DFT results

As2 Ge1 O7 [P-1, #2] by r2SCAN+rVV10 => bulk modulus 74 GPa